First-principles data

reaction HN(CH3)2* → N(CH3)2* + H* on Al-terminated γ-TiAl(110) precovered with 8.8 C per nm², in-plane cell area 1.37 nm² by rev-vdW-DF2 (remark: this method missed its lab check on clean surfaces' barriers; the layer has a lower arrangement that the search missed; the surface itself rearranges; counts from the reactant's rearranged layer; may include a further rebuilding of the surface; the layer is metastable) -> change in transition-state energy from the clean surface, with both energies relative to the gas -1.15 eV
AlH(CH₃)₂* dissociating to Al(CH₃)₂* + H* on Al/Ni-terminated NiAl(110) at 3.0 Me-amd/nm², 1.64 nm² cell, Me-amd: N,N'-dimethylacetamidinate by rev-vdW-DF2 (remark: this method missed its lab check on clean surfaces' barriers; the clean surface's cell may differ in width) -> change in transition-state energy from the clean surface, with both energies relative to the gas 0.78 eV
reaction Ru(CH2CHCHCH2)(PhEt)* → Ru(cyclo[C(CH2CH2)CHCHCHCHCH])(CH2CHCHCH2)* + H* on Ru(10-15) precovered with 1.2 PhEt per nm², 1.69 nm² cell, PhEt: ethylbenzene by rev-vdW-DF2 (remark: this method missed its lab check on clean surfaces' barriers; the barrier may be too high, as the path starts above the reactants' lowest state; it binds differently on the clean surface) -> change in transition-state energy from the clean surface, with both energies relative to the gas -0.22 eV
reaction Ir(C2H4)2(Cp)* → Ir(C2H4)2* + (Cp)* on Ir(211) precovered with 7.7 CO per nm², in-plane cell area 1.82 nm² by RPBE//rev-vdW-DF2 (remark: the barrier may be too high, as the path starts above the reactants' lowest state; the clean surface was searched harder than the layer; DFT didn't follow the whole path; it binds differently on the clean surface) -> change in transition-state energy from the clean surface, with both energies relative to the gas 8.00 eV
bond-breaking step H₂O* → OH* + hydrogen adatom on rhodium (111) with a preadsorbed CH₂CHCH₂ density of 3.0 nm⁻², in-plane cell area 1.01 nm² by r2SCAN+rVV10//rev-vdW-DF2 (remark: the same calculation in rev-vdW-DF2 missed its lab check on clean surfaces' barriers; the slab's lower magnetic state isn't used; it binds differently on the clean surface) -> change in transition-state energy from the clean surface, with both energies relative to the gas -0.07 eV
HCHO* → HCO* + H* over Mo(110) carrying 1.1 PhMe/nm², in-plane cell area 1.75 nm² by RPBE//rev-vdW-DF2 (remark: the clean surface's cell may differ in width) -> change in transition-state energy from the clean surface, with both energies relative to the gas 0.00 eV
SiH₂I₂* → SiH₂I* + I* step on NbSi₂(101̄2) with Si termination and 5.2 I per nm² preadsorbed, in-plane cell area 1.53 nm² by rev-vdW-DF2 (remark: this method missed its lab check on clean surfaces' barriers; a lower path, on which other bonds change too, may exist; it binds differently on the clean surface) -> change in transition-state energy from the clean surface, with both energies relative to the gas 1.93 eV
the reaction Ru(dmbd)(CO)3* → Ru(dmbd)(CO)2* + CO* on Al-terminated RuAl(100) precovered with 22.3 Ru per nm², 1.61 nm² cell, dmbd: 2,3-dimethylbutadiene by rev-vdW-DF2 (remark: this method missed its lab check on clean surfaces' barriers; the search may have missed a lower arrangement of the layer; it binds differently on the clean surface) -> change in transition-state energy from the clean surface, with both energies relative to the gas -4.68 eV
reaction ScCp3* → Sc(cyclo[CCHCHCHCH])Cp2* + H* on Al/Sc-terminated Al3Sc(111) precovered with 6.9 CH3 per nm², in-plane cell area 2.03 nm² by RPBE//rev-vdW-DF2 (remark: the surface itself rearranges; the layer rearranges into a higher form than its reference, and a lower one may exist; it binds differently on the clean surface) -> change in transition-state energy from the clean surface, with both energies relative to the gas 1.77 eV
CH₃CH(CH₂)CH₃* dissociation to CH₃C(CH₂)CH₃* + H* over Al-precovered, Al-terminated Al₃Ta(110) (17.2 adatoms/nm²), in-plane cell area 1.4 nm² by r2SCAN+rVV10//rev-vdW-DF2 (remark: the same calculation in rev-vdW-DF2 missed its lab check on clean surfaces' barriers; it binds differently on the clean surface) -> change in transition-state energy from the clean surface, with both energies relative to the gas 0.32 eV
step Ta(CH₃)₃Cl₂* + H* → Ta(CH₃)₂Cl₂* + CH₄* on Si-terminated TaSi₂(101̄2) at a pre-existing H coverage of 13.8 per nm², in-plane cell area 1.53 nm² by RPBE//rev-vdW-DF2 (remark: the surface itself rearranges; the layer rearranges into a higher form than its reference, and a lower one may exist; it binds differently on the clean surface) -> change in transition-state energy from the clean surface, with both energies relative to the gas 0.84 eV
SiHCl₃* → SiCl₃* + H* on Si-terminated C54-TiSi₂(111) with preadsorbed N(CH₃)₂ at 3.7 nm⁻², in-plane cell area 1.36 nm² by r2SCAN+rVV10//rev-vdW-DF2 (remark: the same calculation in rev-vdW-DF2 missed its lab check on clean surfaces' barriers; the barrier may be too high, as the path starts above the reactants' lowest state; the layer rearranges into a higher form than its reference, and a lower one may exist; DFT didn't follow the whole path; the clean surface's value is doubtful) -> change in transition-state energy from the clean surface, with both energies relative to the gas 1.15 eV
reaction Co(cyclo[C(CHCH3)CHCHCHCH])(EtCp)* → Co(EtCp)* + cyclo[C(CHCH3)CHCHCHCH]* on Si-terminated CoSi2(111) precovered with 16.1 Si per nm², in-plane cell area 1.49 nm² by optB88-vdW//rev-vdW-DF2 (remark: the same calculation in rev-vdW-DF2 missed its lab check on clean surfaces' barriers; DFT didn't follow the whole path; the clean surface's cell may differ in width; the clean surface's value is doubtful) -> change in transition-state energy from the clean surface, with both energies relative to the gas -0.33 eV
elementary step SiH₃N(CH₃)₂* → SiH₂N(CH₃)₂* + H* on the Si termination of tetragonal WSi₂(112) at 14.5 nm⁻² F precoverage, in-plane cell area 1.24 nm² by rev-vdW-DF2 (remark: this method missed its lab check on clean surfaces' barriers; the layer has a lower arrangement that the search missed; the surface itself rearranges; the layer rearranges into a higher form than its reference, and a lower one may exist; may include a further rebuilding of the surface; it binds differently on the clean surface) -> change in transition-state energy from the clean surface, with both energies relative to the gas 1.06 eV
reaction H₂O* → OH* + H* on Ru/Si-terminated CsCl-type RuSi(110) precovered with 13.4 O per nm², in-plane cell area 0.97 nm² by optB88-vdW//rev-vdW-DF2 (remark: the same calculation in rev-vdW-DF2 missed its lab check on clean surfaces' barriers; the layer has a lower arrangement that the search missed; the surface itself rearranges; the layer rearranges into a higher form than its reference, and a lower one may exist; may include a further rebuilding of the surface) -> change in transition-state energy from the clean surface, with both energies relative to the gas -0.28 eV
the reaction H2* → 2 H* on Si-terminated PtSi(011) (axes b < a < c) precovered with 12.7 Pt per nm², 1.58 nm² cell by rev-vdW-DF2 (remark: this method missed its lab check on clean surfaces' barriers; the layer has a lower arrangement that the search missed; the surface itself rearranges; counts from the reactant's rearranged layer; the layer is metastable; the clean surface was searched harder than the layer; it binds differently on the clean surface) -> change in transition-state energy from the clean surface, with both energies relative to the gas -0.53 eV
the reaction Si2H6* → 2 SiH3* on Si-terminated Mo3Si(110) precovered with 3.0 CO per nm², 1.35 nm² cell by rev-vdW-DF2 (remark: this method missed its lab check on clean surfaces' barriers; the clean surface's value is doubtful) -> change in transition-state energy from the clean surface, with both energies relative to the gas 0.03 eV
the reaction Si3H8* → SiH3SiH2SiH2* + H* on Si-terminated MnP-type RhSi(011) (axes b < a < c) precovered with 12.6 Si per nm², 1.58 nm² cell by optB88-vdW//rev-vdW-DF2 (remark: the same calculation in rev-vdW-DF2 missed its lab check on clean surfaces' barriers; the search may have missed a lower arrangement of the layer; the clean surface was searched harder than the layer; it binds differently on the clean surface) -> change in transition-state energy from the clean surface, with both energies relative to the gas 0.55 eV
step Ti(CH₃)Cl₃* + H* → Ti(CH₃)Cl₂* + HCl* on Al-terminated Al₃Ti(110) at a pre-existing H coverage of 17.1 per nm², in-plane cell area 1.4 nm² by r2SCAN+rVV10//rev-vdW-DF2 (remark: the same calculation in rev-vdW-DF2 missed its lab check on clean surfaces' barriers; the barrier may be too high, as the path starts above the reactants' lowest state; the surface itself rearranges; the layer rearranges into a higher form than its reference, and a lower one may exist; the search may have missed a lower arrangement of the layer; a lower path, on which other bonds change too, may exist; it binds differently on the clean surface) -> change in transition-state energy from the clean surface, with both energies relative to the gas 1.86 eV
Mo(C₆H₆)₂* → Mo(C₆H₆)* + C₆H₆* on tetragonal MoSi₂(112) (Si-terminated) with 6.1 Cl/nm² preadsorbed, in-plane cell area 1.65 nm² by optB88-vdW//rev-vdW-DF2 (remark: the same calculation in rev-vdW-DF2 missed its lab check on clean surfaces' barriers; the barrier may be too high, as the path starts above the reactants' lowest state; the surface itself rearranges; the layer rearranges into a higher form than its reference, and a lower one may exist; the search may have missed a lower arrangement of the layer; may include a further rebuilding of the surface; the clean surface's value is doubtful; only an estimate, as no saddle converged) -> change in transition-state energy from the clean surface, with both energies relative to the gas 0.08 eV
the reaction SiH2I2* → SiH2I* + I* on Co/Si-terminated CoSi(100) precovered with 1.9 (EtCp) per nm², 1.56 nm² cell by rev-vdW-DF2 (remark: this method missed its lab check on clean surfaces' barriers; the barrier may be too low, as DFT didn't follow the whole path; the clean surface's cell may differ in width) -> change in transition-state energy from the clean surface, with both energies relative to the gas 0.78 eV
reaction SiH2I2* → SiHI2* + H* on Si-terminated IrSi(011) (axes b < a < c) precovered with 2.5 CH2CHCH2 per nm², in-plane cell area 1.57 nm² by r2SCAN+rVV10//rev-vdW-DF2 (remark: the same calculation in rev-vdW-DF2 missed its lab check on clean surfaces' barriers; it binds differently on the clean surface) -> change in transition-state energy from the clean surface, with both energies relative to the gas 0.65 eV
reaction SiH3N(CH3)2* → N(CH3)2* + SiH3* on Si-terminated NiSi2(111) precovered with 3.5 N(CH3)2 per nm², in-plane cell area 1.15 nm² by r2SCAN+rVV10//rev-vdW-DF2 (remark: the same calculation in rev-vdW-DF2 missed its lab check on clean surfaces' barriers; the layer rearranges into a higher form than its reference, and a lower one may exist; it binds differently on the clean surface; the clean surface's value is doubtful) -> change in transition-state energy from the clean surface, with both energies relative to the gas 1.51 eV
reaction Rh(CH2CHCH)* → Rh* + CH2CHCH* on Al/Rh-terminated RhAl(110) precovered with 11.9 Al per nm², in-plane cell area 1.01 nm² by rev-vdW-DF2 (remark: this method missed its lab check on clean surfaces' barriers; the saddle has no imaginary mode on a rigid slab; the surface itself rearranges; it binds differently on the clean surface) -> change in transition-state energy from the clean surface, with both energies relative to the gas -2.94 eV
the reaction H2* → 2 H* on Ni-terminated δ-Ni2Si(100) (axes b < a < c) precovered with 13.4 Si per nm², 1.05 nm² cell by RPBE//rev-vdW-DF2 (remark: it binds differently on the clean surface) -> change in transition-state energy from the clean surface, with both energies relative to the gas 0.75 eV